trigonal Cs2PuCl6 (P-3m1), S_Cl defect, 1 out of 18 | PBEsol | lattice constant a 7.373 Å | lattice constant c 6.014 Å | mean distance from the doped site to its nearest neighbour 2.389 Å | change in volume per atom -0.413 %
(010) monoclinic TiMo3 surface (P2_1/m), 6.6 Å slab | PBEsol | density of states within about 0.2 eV of the Fermi level 1.049 states/eV per atom
rhombohedral Ni2CuAl4 (R3m), neutral V_Al defect (site 1 of 4), 28 atoms per supercell, pure elements as reference | r2SCAN | defect formation energy 1.74 eV
(100) orthorhombic TiNiGeSi surface (Pmn2_1), 3.8 Å slab | PBEsol+DMFT | largest lasting moment of a d shell in the paramagnet 0.182 μB | largest instantaneous moment of a d shell 1.637 μB | mass enhancement of the quasiparticles 1.232